Computed values

H adatom overlayer on Ir(100), cell cross-section 1.19 nm^2
functional: rev-vdW-DF2
work function at an adsorbate density of 15.9 nm⁻²: 5.54 eV
mean net charge per adsorbate from Bader analysis, coverage 15.9 per nm²: -0.11 e
work function at an adsorbate density of 21.0 nm⁻²: 5.18 eV
mean net charge per adsorbate from Bader analysis, coverage 21.0 per nm²: -0.08 e
work function at an adsorbate density of 23.5 nm⁻²: 4.95 eV
mean net charge per adsorbate from Bader analysis, coverage 23.5 per nm²: -0.07 e

initially clean ZrN(100) with 4.8 nm⁻² N exchanged for O, 0.84 nm^2 surface supercell
functional: RPBE//r²SCAN+rVV10
work function Φ: 2.27 eV
ΔWF vs. unmodified surface: 0.14 eV

pristine Nb(110) surface, 0.92 nm^2 surface supercell
functional: RPBE//r²SCAN+rVV10
work function Φ: 4.38 eV

Nb3Al in Pm-3n, free-standing 0.58 nm diameter [110] nanowire, 11 atoms/cell, cell formula Al3Nb8
functional: PBEsol on rescaled r²SCAN geometries
remark: this method missed its lab check on elements' work functions; partly reconstructed from the ideal cut
work function: 3.66 eV

NH adlayer on Al-terminated D0₂₃ ZrAl3(110), cell cross-section 1.47 nm^2
functional: rev-vdW-DF2
remark: the surface itself rearranges; at best metastable in rev-vdW-DF2
work function at an adsorbate density of 16.3 nm⁻²: 3.60 eV
mean net charge per adsorbate from Bader analysis, coverage 16.3 per nm²: -1.55 e

single Sr atom on free-standing graphene with a divacancy co-doped by N and O alternating over its 4 rim sites, adatom at its adsorption site, supercell with 70 sheet atoms
functional: r²SCAN+rVV10
work function on the side with the atom: 2.71 eV

TiAl in P4/mmm, free-standing 0.56 nm diameter [100] nanowire, indices of the four-atom cell, 6 atoms per repeat, as Al3Ti3
functional: RPBE on rescaled r²SCAN geometries
remark: this method missed its lab check on elements' work functions
work function: 3.54 eV

OsSi in Pm-3m, free-standing 0.62 nm thick (110) film, 3 atomic layers
functional: PBEsol on rescaled r²SCAN geometries
remark: this method missed its lab check on elements' work functions
work function: 5.11 eV

Cu3Al in Pmmn, free-standing 0.6 nm diameter [010] nanowire, 12-atom periodic unit of composition Al3Cu9, a shorter than b
functional: DFT-r2SCAN
remark: this method missed its lab check on elements' work functions; partly reconstructed from the ideal cut
work function: 4.29 eV

CuAl2 in I4/mcm, free-standing 0.75 nm thick (101) film, atomic layers: 12, termination: Al on Cu (both surfaces), as-cut outer layer spacing: 0.34 Å, adsorbate: F (ordered, top surface), coverage: 4.3 atoms/nm²
functional: PBEsol on rescaled r²SCAN geometries
remark: this method missed its lab check on elements' work functions
mean work function φ (upper and lower surfaces): 4.88 eV

HfN in Fm-3m, free-standing 0.44 nm diameter [100] nanowire, 6 atoms/cell, cell formula Hf3N3
functional: PBEsol on rescaled r²SCAN geometries
remark: this method missed its lab check on elements' work functions; run without spin, though it may be magnetic
work function: 2.76 eV

Co in P63/mmc, free-standing 1.34 nm diameter [0001] nanowire, periodic cell containing 54 atoms
functional: DFT-PBEsol
remark: this method missed its lab check on elements' work functions
work function: 4.61 eV

an adlayer of atomic Ni on Al-terminated NiAl(100), 1.0 nm² cell
functional: rev-vdW-DF2
remark: the program warned about an electronic state
work function at an adsorbate density of 20.1 nm⁻²: 4.93 eV
mean net charge per adsorbate from Bader analysis, coverage 20.1 per nm²: -0.58 e

Ru2Al3 in I4/mmm, free-standing 1.31 nm thick (110) film, 6-layer slab
functional: PBEsol on rescaled r²SCAN geometries
remark: this method missed its lab check on elements' work functions
work function: 4.66 eV

Cl-covered Au(100) at a coverage of 11.9 Cl atoms/nm², starting from the clean surface, 1.34 nm^2 surface supercell
functional: rev-vdW-DF2//r²SCAN+rVV10
remark: a rebuilt layer, which a real surface needn't reach; r2SCAN+rVV10 missed its lab check on level shifts
work function Φ: 6.84 eV
ΔWF vs. unmodified surface: 1.53 eV

Mo2N in I41/amd, free-standing 1.19 nm thick (001) film, 18-layer slab
functional: PBEsol on rescaled r²SCAN geometries
remark: this method missed its lab check on elements' work functions
work function: 3.81 eV